First-principles data

- unsupported 5-cation-layer ZrO2 (111) slab cleaved from the cubic Fm-3m phase, at +3% biaxial strain, bare, held to its symmetry: r2SCAN+rVV10 (remark: not checked against measurements; keeps its phase only while its symmetry is held) σ_surf along the 7.40 Å cell vector (tension-positive convention) 5.27 N/m, surface stress τ transverse to the 7.40 Å unit-cell edge (τ > 0 tensile) 5.26 N/m, absolute shear surface stress along the 7.40 Å lattice vector 0.01 N/m